First-principles data

ilmenite-type ZnSiO₃, Cr_Si center, substituted fraction x = 1/8 / DFT (r2SCAN) / net magnetic moment of the simulation cell (spin only): 2.001 μB / largest single-site spin moment (m_max): 2.153 μB
alpha-P₃N₅ (space group No. 15), C_N center (site 2 of 3), substituted fraction x = 1/20 / DFT (r2SCAN) / net magnetic moment of the simulation cell (spin only): 1 μB / largest single-site spin moment (m_max): 0.403 μB
MgVO₃ (space group No. 63), Ni_V center, 25% Ni doping / DFT (r2SCAN) / net magnetic moment of the simulation cell (spin only): 5 μB
CdRh2O4 (space group Fd-3m), neutral Rh-on-Cd antisite, 28-atom cell / mBJ / net magnetic moment of the simulation cell (spin only): 3 μB / largest single-site spin moment (m_max): 2.335 μB
Ba6PtS5 (space group C2/m), P substituting for S (site 3 of 3), 1 in 15 / DFT (PBEsol) / net magnetic moment of the simulation cell (spin only): 1 μB / largest single-site spin moment (m_max): 0.612 μB
chalcopyrite CuGaS2 (space group I-42d), Ge substituting for S, 1 in 16 / DFT (PBEsol) (remark: doubtful) / net magnetic moment of the simulation cell (spin only): 0.203 μB / largest single-site spin moment (m_max): 0.040 μB
In₅Ga₃Se₅S₃ (space group No. 156), Hg_Ga center (site 2 of 3), 11.1% Hg doping / HSE06+D3(BJ) (remark: doubtful) / net magnetic moment of the simulation cell (spin only): 1 μB
NiCl2 (space group P63mc), Te substituting for Cl (site 2 of 2), 1 in 16 / MGGAC / net magnetic moment of the simulation cell (spin only): 14.99 μB / largest single-site spin moment (m_max): 1.642 μB